DFT results

According to DFT (r2SCAN), InAl<sub>2</sub>As<sub>3</sub> (space group Imm2, No. 44) (+1% [001] uniaxial strain) has a mean atomic volume of 24.6 Å3/atom. According to DFT (r2SCAN), monoclinic aluminium niobate (space group C2/m, No. 12) (+1.5% shear, axes [100] and [010]) (remark: doubtful) has an electron band mass of 1.36 m0.